Simulation summary

crystal; space group; case; theory; remark; result
Sn2GeSiO8; C2; -; r²SCAN; doubtful; directional harmonic mean hole mass ⟨1/mh*⟩⁻¹ 4.345 m_e
SnTiCd2O6; R3; -; LDA; -; directional harmonic mean hole mass ⟨1/mh*⟩⁻¹ 1.185 m_e
GaInSSe; P3m1; 2D slab, 4 layers thick; PBE+D3; -; directional harmonic mean hole mass ⟨1/mh*⟩⁻¹ 2.164 m_e
Ga2TeSe; P63mc; 2D slab, 2 layers thick; r²SCAN+D3(BJ); -; directional harmonic mean hole mass ⟨1/mh*⟩⁻¹ 0.206 m_e
Sc2GaInO6; Cm; -; GGA-PBE; -; "directional harmonic mean hole mass ⟨1/mh*⟩⁻¹ 2.417 m_e; Γ-point frequency of the computational cell's topmost phonon branch 669.7 1/cm"
Sn4HfS10; C2/m; -; LDA; -; directional harmonic mean hole mass ⟨1/mh*⟩⁻¹ 0.457 m_e
ZrZnO3; R3c; -; revPBE; doubtful; directional harmonic mean hole mass ⟨1/mh*⟩⁻¹ 2.748 m_e
CuNa3O2; R-3c; -; PBE+U; doubtful; directional harmonic mean hole mass ⟨1/mh*⟩⁻¹ 2.886 m_e
Ta3Na4SbO12; P-1; -; GGA-PBE; doubtful; directional harmonic mean hole mass ⟨1/mh*⟩⁻¹ 4.069 m_e
SnSiO4; C2; -; GGA-PBEsol; doubtful; directional harmonic mean hole mass ⟨1/mh*⟩⁻¹ 6.590 m_e
MgGeBr6; R3; 2D slab, 1L; PBEsol+D3(BJ); doubtful; directional harmonic mean hole mass ⟨1/mh*⟩⁻¹ 2.571 m_e
InAlO3; R3c; -; RPBE; doubtful; directional harmonic mean hole mass ⟨1/mh*⟩⁻¹ 2.763 m_e